Computed values

Calculations on orthorhombic LaPdZn$_{2}$Al [#44] with DFT-PBEsol yield a lowest zone-centre optic mode frequency (negative when imaginary) of 77.55 cm⁻¹.
Calculations on tetragonal TiRh$_{2}$Al [#123] with HSEsol yield a lowest zone-centre optic mode frequency (negative when imaginary) of 141.4 cm⁻¹.
Calculations on HfAu2In [Fm-3m] with HISS yield a lowest zone-centre optic mode frequency (negative when imaginary) of 85.93 cm⁻¹.
With DFT-PBEsol, we obtain for CuCoP [P4/nmm] a lowest zone-centre optic mode frequency (negative when imaginary) of 78.75 cm⁻¹.
With PET-OMat-S (machine-learned potential), we obtain for D019 WCo$_{3}$ (biaxial ε$_{∥}$ = -2%, (0001) plane) a lowest zone-centre optic mode frequency (negative when imaginary) of 110.1 cm⁻¹.
Calculations on tetragonal NaBeAs [#129] with DFT-PBEsol yield a lowest zone-centre optic mode frequency (negative when imaginary) of 101.6 cm⁻¹, a mean clamped-ion dielectric constant of 8.496 and a directionally averaged long-wavelength refractive index of 2.915.
With revPBE0+SOC, we obtain for BeCuGaS3 [Cm] (on the lattice of BeCuGaSe3) a lowest zone-centre optic mode frequency (negative when imaginary) of 57.24 cm⁻¹.
Calculations on orthorhombic Ba$_{2}$Zn$_{3}$ [#71] with MACE-MPA-0 (machine-learned potential) yield a lowest zone-centre optic mode frequency (negative when imaginary) of 40.17 cm⁻¹.
Calculations on orthorhombic Mg$_{2}$ZrO$_{4}$ [#74] with r²SCAN+D3(BJ) yield a lowest zone-centre optic mode frequency (negative when imaginary) of 95.12 cm⁻¹, a mean clamped-ion dielectric constant of 3.446 and a directionally averaged long-wavelength refractive index of 1.856.
Calculations on rhombohedral Mg$_{4}$SSe$_{2}$Te [#160] with PET-OMat-S (machine-learned potential) yield a lowest zone-centre optic mode frequency (negative when imaginary) of 32.02 cm⁻¹.
With DFT-PBEsol, we obtain for tetragonal LaTaSi [#129] a lowest zone-centre optic mode frequency (negative when imaginary) of 86.99 cm⁻¹, an ab-plane electron-phonon resistivity at 300 K of 30.86 μΩ-cm, a c-axis resistivity due to electron-phonon scattering at 300 K of 69.16 μΩ-cm, a λ$_{e}$-ph of 0.285 and an electron mean free path at 300 K of 6.731 nm.
With DFT-r2SCAN, we obtain for Cs2KNaOI2 [Immm] (+2.4% biaxial strain in the (001) plane, other dimensions held) a lowest zone-centre optic mode frequency (negative when imaginary) of 23.62 cm⁻¹, a mean clamped-ion dielectric constant of 2.902 and a directionally averaged long-wavelength refractive index of 1.704.
Calculations on cubic CsLiSO$_{4}$ [#216] with SevenNet-0 (machine-learned potential) yield a lowest zone-centre optic mode frequency (negative when imaginary) of -28.36 cm⁻¹.
Calculations on tetragonal KAuTe$_{2}$ [#127] (lattice fixed to that of KAuSe$_{2}$) with DFT-r2SCAN yield a lowest zone-centre optic mode frequency (negative when imaginary) of 30.25 cm⁻¹.
With DFT-r2SCAN, we obtain for monoclinic Gd$_{2}$Si$_{2}$O$_{7}$ [#12] (external pressure of 5 GPa) a lowest zone-centre optic mode frequency (negative when imaginary) of 70.72 cm⁻¹.
With PET-OMat-S (machine-learned potential), we obtain for hexagonal Zr$_{2}$Sn [#194] a lowest zone-centre optic mode frequency (negative when imaginary) of 37.30 cm⁻¹.
With DFT-PBEsol, we obtain for monoclinic ScGaSb$_{2}$S$_{6}$ [#6] a lowest zone-centre optic mode frequency (negative when imaginary) of 45.62 cm⁻¹.
With SevenNet-l3i5 (machine-learned potential), we obtain for rhombohedral PbRhF$_{6}$ [#148] a lowest zone-centre optic mode frequency (negative when imaginary) of 88.29 cm⁻¹.
Calculations on orthorhombic Ga$_{4}$AlAs$_{2}$Sb$_{3}$ [#44] with DFT-r2SCAN yield a lowest zone-centre optic mode frequency (negative when imaginary) of 54.05 cm⁻¹, a directionally averaged lattice thermal conductivity κ$_{L}$ at 300 K of 21.15 W/mK and an average lattice thermal conductivity of the isotopically pure crystal at 300 K of 21.49 W/mK.
With DFT-PBEsol, we obtain for CdBe4S2Se3 [Imm2] (+3% uniaxial strain along [010]) a lowest zone-centre optic mode frequency (negative when imaginary) of 50.13 cm⁻¹, a mean clamped-ion dielectric constant of 6.227 and a directionally averaged long-wavelength refractive index of 2.495.
With SevenNet-0 (machine-learned potential), we obtain for tetragonal Sc$_{3}$CoAu$_{2}$ [#123] a lowest zone-centre optic mode frequency (negative when imaginary) of 40.87 cm⁻¹.
With DFT-HSE06, we obtain for monoclinic Mg$_{2}$HgSeTe$_{2}$ [#8] a lowest zone-centre optic mode frequency (negative when imaginary) of 36.05 cm⁻¹.
Calculations on orthorhombic MnCo [#51] (+1% biaxial strain parallel to (001), zero out-of-plane strain) with PET-OMat-S (machine-learned potential) yield a lowest zone-centre optic mode frequency (negative when imaginary) of 154.2 cm⁻¹.
With DFT-PBEsol, we obtain for trigonal CaScCu$_{2}$Ge$_{2}$ [#164] a lowest zone-centre optic mode frequency (negative when imaginary) of 47.37 cm⁻¹, an ab-plane electron-phonon resistivity at 300 K of 30.79 μΩ-cm, a c-axis resistivity due to electron-phonon scattering at 300 K of 100.6 μΩ-cm, a λ$_{e}$-ph of 0.657 and an electron mean free path at 300 K of 7.000 nm.
Calculations on SrMoF6 [R-3] with DFT-PBEsol yield a lowest zone-centre optic mode frequency (negative when imaginary) of 24.66 cm⁻¹.
With DFT-PBEsol, we obtain for cubic perovskite SrFeO3 [Pm-3m] (+4.5% uniaxial strain along [001]) a lowest zone-centre optic mode frequency (negative when imaginary) of 142.7 cm⁻¹.
Calculations on B2 RhAl (biaxial ε$_{∥}$ = -2%, (110) plane) with DFT-r2SCAN yield a lowest zone-centre optic mode frequency (negative when imaginary) of 280.0 cm⁻¹.
With PET-OMat-S (machine-learned potential), we obtain for rhombohedral FePtF$_{6}$ [#148] a lowest zone-centre optic mode frequency (negative when imaginary) of 112.3 cm⁻¹.
Calculations on rhombohedral Li$_{3}$AuCl$_{4}$ [#160] with DFT-PBEsol yield a lowest zone-centre optic mode frequency (negative when imaginary) of -63.53 cm⁻¹, a mean clamped-ion dielectric constant of 3.211 and a directionally averaged long-wavelength refractive index of 1.792.
Calculations on orthorhombic Sc$_{2}$Zn$_{2}$Sn [#65] with DFT-HSE06 yield a lowest zone-centre optic mode frequency (negative when imaginary) of 79.33 cm⁻¹.
With DFT-PBEsol, we obtain for TiMoRu [P4/nmm] a lowest zone-centre optic mode frequency (negative when imaginary) of 103.9 cm⁻¹, an ab-plane electron-phonon resistivity at 300 K of 17.61 μΩ-cm, a c-axis resistivity due to electron-phonon scattering at 300 K of 42.48 μΩ-cm, a λ$_{e}$-ph of 0.485 and an electron mean free path at 300 K of 6.502 nm.
With DFT (LDA), we obtain for cubic YRhTe [#216] a lowest zone-centre optic mode frequency (negative when imaginary) of 150.4 cm⁻¹.